First-principles data

1. K2FeNiCl6 (space group C2): M06-SX calculated band gap 3.2 eV
2. (112̄0)-oriented Hf₂ZrSiC₄ surface (space group P3m1), d_slab = 5.2 Å: HSE12s calculated band gap 1.1 eV
3. AuSnAs (space group C2): HSE06 calculated band gap 0.2 eV
4. ZnTiO3 (space group P-1), (001) surface, 10.0 Å film: HSE06 calculated band gap 4.9 eV; vs experiment: bulk ZnTiO3 (R-3): band gap 3.06 eV